r2SCAN+rVV10 predicts that a neutral Ag vacancy in Ag2SnTeS2 (Imm2) has a change in net magnetic moment per vacancy of 0.00 μB.
r2SCAN+rVV10 predicts that InVO4 (I-4) has a magnetic moment per atom of 0.00 μ_B/atom.